1. CoTa3S6 (space group P6322), (0001) surface, another cut: r²SCAN surface energy γ 0.61 J m⁻²
2. Li2PdGa (space group F-43m): the learned potential PET-MAD (at r²SCAN+rVV10's structures) formation energy predicted by a machine-learning potential -0.545 eV per atom, MLIP pressure at the DFT cell 0.8 GPa
3. Co$_{4}$Fe (space group I4/m, tetragonal): r²SCAN mean linear thermal expansion coefficient at 300 K within the full quasi-harmonic approximation (r2SCAN) 8.9 ppm/°C, proportion of the positive part of the thermal expansion coefficient α at 300 K cancelled by phonons with Grüneisen parameter γ < 0, from the r2SCAN functional 0.00 %
4. PtRuV$_{2}$ (space group Cmmm, orthorhombic): GGA-PBEsol mass density 12.24 g/cm^3, energy relative to competing phases 14 meV/atom, total DOS at the Fermi energy 0.65 per eV per atom
5. Nb$_{3}$B$_{2}$ (space group P4/mbm, tetragonal), (310)-oriented surface: r²SCAN workfunction 4.10 eV; vs observed: Nb3B2 (P4/mbm): work function 3.37 eV (298 K)
6. GaNbCo$_{2}$ (space group Fm$\bar{3}$m, cubic): r²SCAN mass density 8.96 g/cm^3, energy relative to competing phases -117 meV/atom, energy of cohesion 5.03 eV per atom, total DOS at the Fermi energy 0.20 per eV per atom
7. AlTaFe$_{2}$ (space group P4/mmm, tetragonal): r²SCAN net magnetization 0.00 μB/atom
8. CoFeB$_{2}$ (space group Pmc2$_{1}$, orthorhombic): r²SCAN+DMFT at 600 K with a fixed double counting, paramagnetic band gap of the paramagnetic state from DMFT 0.0 eV, DMFT instantaneous local magnetic moment 1.797 μ_B, long-time local moment from DMFT 0.64 μ_B
9. IrBiO$_{4}$ (space group C2/c, monoclinic): r²SCAN cell volume per atom 12.3 Å3/atom
10. WBi$_{2}$O$_{6}$ (space group Aea2, orthorhombic): the RPA on the bulk modulus (on r²SCAN's orbitals) B$_{0}$ (RPA) 75.3 GPa
11. Mg2CdTeSe2 (space group Cmc21): r²SCAN mass density 4.23 g/cm^3, energy relative to competing phases 46 meV/atom, energy of cohesion 3.10 eV per atom
12. Y$_{2}$S$_{3}$ (space group R$\bar{3}$c, rhombohedral): r²SCAN modulus of rigidity (G) 29 GPa, Young modulus 76 GPa
13. chalcopyrite BeSnAs2 (space group I-42d): DD-RSH-CAM with spin-orbit coupling calculated smallest vertical gap relative to the band gap E$_{g}$, both from DD-RSH-CAM 0.18 eV
14. MgSr$_{3}$O$_{4}$ (space group Amm2, orthorhombic): HSE calculated band gap E$_{g}$ 3.81 eV
15. HfCoGa (space group P-62m): r²SCAN mass density 11.27 g/cm^3, energy relative to competing phases -7 meV/atom, energy of cohesion 5.16 eV per atom, total DOS at the Fermi energy 0.58 per eV per atom
16. Mn$_{2}$Zr (space group P6$_{3}$/mmc, hexagonal): PBEsol+DMFT at 600 K with a fixed double counting, paramagnetic band gap of the paramagnetic state from DMFT 0.0 eV, DMFT mass enhancement 1/Z 3.49, DMFT Sommerfeld coefficient C$_{el}$/T per formula unit 50.5 mJ/(mol K²), largest single-axis instantaneous local moment from dynamical mean-field theory 2.83 μ_B, long-time local moment from DMFT 2.01 μ_B
17. Ni$_{3}$Zr$_{2}$ (space group Cmcm, orthorhombic): r²SCAN net magnetization 0.00 μB/atom
18. Sc$_{2}$TeS$_{2}$ (space group Fddd, orthorhombic): r²SCAN modulus of rigidity (G) 33 GPa, Young modulus 83 GPa
19. TiTaSi (space group I4/mmm): r²SCAN bulk modulus 183 GPa
20. ErCoIn5 (space group P4/mmm): r²SCAN bulk modulus 79 GPa
21. Ti$_{3}$ZrN$_{4}$ (space group Cmmm, orthorhombic): r²SCAN calculated band gap E$_{g}$ 0.00 eV
22. Ir$_{3}$Mn (space group P6$_{3}$/mmc, hexagonal): r²SCAN bulk modulus 281 GPa
23. Fe4Ni3 (space group P-1): r²SCAN+DMFT at 600 K with a fixed double counting, paramagnetic band gap of the paramagnetic state from DMFT 0.0 eV, largest single-axis instantaneous local moment from dynamical mean-field theory 2.43 μ_B, largest long-lived local moment of the paramagnet along a single axis from dynamical mean-field theory 1.91 μ_B
24. AgMn$_{2}$Ti$_{3}$ (space group P4/mmm, tetragonal): r²SCAN modulus of rigidity (G) 58 GPa, Young modulus 155 GPa